La2TeI2 (space group R-3m), orbitals: I La Te by r²SCAN+D4 -> share of I s in the states at a free layer's Fermi level 0.00 %, share of I p in the states at a free layer's Fermi level 3 %, share of La s in the states at a free layer's Fermi level 0.00 %, share of La d in the states at a free layer's Fermi level 72 %, share of La f in the states at a free layer's Fermi level 18 %, share of Te s in the states at a free layer's Fermi level 0.00 %